Simulation summary

harmonic transition-state theory on RPBE//rev-vdW-DF2 predicts that bond cleavage in Si2H6* to yield SiH3SiH2* and H* on Rh(211) with an acetylacetonate adlayer of 1.7 ligands nm⁻² (1.78 nm² cell, acac: acetylacetonate) (remark: it may split as it lands; only an estimate, as no saddle converged; the reactant is unbound in this method, so this means little) has a log10 of the forward rate constant in s⁻¹ at 200 °C of -10.4, a log10 of the forward rate constant in s⁻¹ at 300 °C of -6.5 and a log10 of the forward rate constant in s⁻¹ at 400 °C of -3.8. harmonic transition-state theory on rev-vdW-DF2 gives the reaction Ir(EtCp)(CO)2* + O* → Ir(EtCp)(CO)* + CO2* on Ir(111) precovered with 7.4 O per nm² (1.61 nm² cell) (remark: this method missed its lab check on clean surfaces' barriers; may be too fast, as any rise to the separated fragments isn't counted) a log10 of the forward rate constant in s⁻¹ at 200 °C, per site at unit coverages of -6.2, a log10 of the forward rate constant in s⁻¹ at 300 °C, per site at unit coverages of -2.8 and a log10 of the forward rate constant in s⁻¹ at 400 °C, per site at unit coverages of -0.5. harmonic transition-state theory on optB88-vdW//rev-vdW-DF2 gives the reaction MoH2(EtCp)2* + O* → MoH2(EtCp)* + cyclo[C(CH2CH3)(O)CHCHCHCH]* on Mo(110) (remark: the same calculation in rev-vdW-DF2 missed its lab check on barriers; an adsorbate's ring lies on the surface, and has nearly left its metal; the saddle is only one stage's, and another may be higher; the barrier may be too low, as DFT didn't follow the whole path; DFT didn't follow the whole path) a log10 of the forward rate constant in s⁻¹ at 200 °C, per site at unit coverages of -8.7, a log10 of the forward rate constant in s⁻¹ at 300 °C, per site at unit coverages of -5.0 and a log10 of the forward rate constant in s⁻¹ at 400 °C, per site at unit coverages of -2.4. harmonic transition-state theory on optB88-vdW//rev-vdW-DF2 gives the reaction Ru(CH2CHCHCH2)(PhEt)* → Ru(CH2CHCHCH2)* + PhEt* on Ru(0001) precovered with 7.5 CO per nm² (1.59 nm² cell, PhEt: ethylbenzene) (remark: the same calculation in rev-vdW-DF2 missed its lab check on clean surfaces' barriers; an adsorbate's ring lies on the surface, and has nearly left its metal; an adsorbed state may be short-lived; may be too fast, as any rise to the separated fragments isn't counted) a log10 of the forward rate constant in s⁻¹ at 200 °C of 7.6, a log10 of the forward rate constant in s⁻¹ at 300 °C of 8.7 and a log10 of the forward rate constant in s⁻¹ at 400 °C of 9.4.